Simulation summary

reaction Mo(Cp)* → Mo* + (Cp)* on Mo(110) precovered with 10.7 O per nm², 1.12 nm² cell / rev-vdW-DF2 (remark: this method missed its lab check on clean surfaces' barriers; the layer has a lower arrangement that the search missed; the saddle has no imaginary mode on a rigid slab; the layer rearranges into a higher form than its reference, and a lower one may exist; DFT didn't follow the whole path) / energy barrier for the surface reaction from the adsorbed initial state 2.77 eV
the reaction AlHCl2* → AlCl2* + H* on Ru(0001) / optB88-vdW//rev-vdW-DF2 (remark: the same calculation in rev-vdW-DF2 missed its lab check) / energy barrier for the surface reaction from the adsorbed initial state 0.09 eV / apparent activation barrier, referenced to the gas-phase reactant -2.76 eV